First-principles data

When CsSrBi (P4/nmm) is calculated with DFT-PBEsol, the electron effective mass m* is 0.16 m_0.